Computed values

Formula	Space group	Case	Functional	Transition level above valence band (+1/0) [eV]	Transition level below conduction band (+1/0) [eV]	Transition level above valence band (0/-1) [eV]	Transition level below conduction band (0/-1) [eV]
BaZnGaF7	P21/c	O at the F position, on the 4e position, fractional coordinates 0.02, 0.52, 0.73	DFT-HSE06	0.94	6.46	3.11	4.30